At the PBE+U level, K<sub>3</sub>NaMnCl<sub>6</sub> (R-3c) (spin-restricted) (remark: doubtful: it includes the strain energy of another functional's geometry) shows an energy referenced to the solution from a ferromagnetic initial guess of 4941 meV per Mn atom. According to PBEsol, CaMnN<sub>2</sub> (P6<sub>3</sub>/mmc) (↑↓↑↓ spin stacking of (10-10) planes) (remark: doubtful: it includes the strain energy of another functional's geometry) has an energy referenced to the solution from a ferromagnetic initial guess of -14.00 meV per Mn atom. According to PBE, Mn<sub>2</sub>PCl (P3m1) (spin-restricted) (remark: doubtful: it includes the strain energy of another functional's geometry) has an energy referenced to the solution from a ferromagnetic initial guess of 497.8 meV per Mn atom. According to HSEsol, Na<sub>5</sub>MnO<sub>4</sub> (Pmn2<sub>1</sub>) (spin-restricted) (remark: doubtful: it includes the strain energy of another functional's geometry) has an energy referenced to the solution from a ferromagnetic initial guess of 2500 meV per Mn atom. At the PBE level, LaMn<sub>3</sub>Si<sub>2</sub> (P6/mmm) (spin-restricted) (remark: doubtful: it includes the strain energy of another functional's geometry) shows an energy referenced to the solution from a ferromagnetic initial guess of 262.5 meV per Mn atom. According to LDA+U, MnSnTa<sub>2</sub>O<sub>8</sub> (C2/m) (spin-restricted) (remark: doubtful: it includes the strain energy of another functional's geometry) has an energy referenced to the solution from a ferromagnetic initial guess of 3943 meV per Mn atom. At the PBE level, LaMn2Ge2 (I4/mmm) (no spin) (remark: doubtful: it includes the strain energy of another functional's geometry) shows an energy referenced to the solution from a ferromagnetic initial guess of 372.6 meV per Mn atom. At the PBEsol level, BaMnS3 (P63/mmc) (no spin) (remark: doubtful: it includes the strain energy of another functional's geometry) shows an energy referenced to the solution from a ferromagnetic initial guess of 595.7 meV per Mn atom. According to PBEsol, perovskite CaMnO<sub>3</sub> (Pnma) (spin-restricted) (remark: doubtful: it includes the strain energy of another functional's geometry) has an energy referenced to the solution from a ferromagnetic initial guess of 893.9 meV per Mn atom. At the r2SCAN level, SrMnO<sub>3</sub> (P6<sub>3</sub>/mmc) (spin-restricted) (remark: doubtful: it includes the strain energy of another functional's geometry) shows an energy referenced to the solution from a ferromagnetic initial guess of 1494 meV per Mn atom. According to TPSS, Mn<sub>3</sub>AlC (Pm-3m) (spin-restricted) (remark: doubtful: it includes the strain energy of another functional's geometry) has an energy referenced to the solution from a ferromagnetic initial guess of 187.8 meV per Mn atom. At the optB88-vdW level, InScMn2O6 (P-3m1) (spins alternating (0001) planes) (remark: doubtful: it includes the strain energy of another functional's geometry) shows an energy referenced to the solution from a ferromagnetic initial guess of -1.22 meV per Mn atom. According to LDA, HfMn<sub>6</sub>Sn<sub>6</sub> (P6/mmm) (spin-restricted) (remark: doubtful: it includes the strain energy of another functional's geometry) has an energy referenced to the solution from a ferromagnetic initial guess of 234.3 meV per Mn atom. At the PBE level, α-MnTe (P63/mmc) (no spin) (remark: doubtful) shows an energy referenced to the solution from a ferromagnetic initial guess of 491.5 meV per Mn atom. According to PBE+U, MnO<sub>2</sub> (Pa-3) (↑↓↑↓ spin stacking of (001) planes) (remark: doubtful: it includes the strain energy of another functional's geometry) has an energy referenced to the solution from a ferromagnetic initial guess of 59.17 meV per Mn atom. At the PBE level, Mn<sub>2</sub>Ta<sub>2</sub>O<sub>7</sub> (Fd-3m) (spin-restricted) shows an energy referenced to the solution from a ferromagnetic initial guess of 3185 meV per Mn atom. According to r2SCAN, Mn2GaSi (Pmn21) (no spin) (remark: doubtful: it includes the strain energy of another functional's geometry) has an energy referenced to the solution from a ferromagnetic initial guess of 607.6 meV per Mn atom. At the r2SCAN level, CsMn<sub>2</sub>P<sub>2</sub> (I4/mmm) (↑↓↑↓ spin stacking of (001) planes) (remark: doubtful: it includes the strain energy of another functional's geometry) shows an energy referenced to the solution from a ferromagnetic initial guess of -1.13 meV per Mn atom.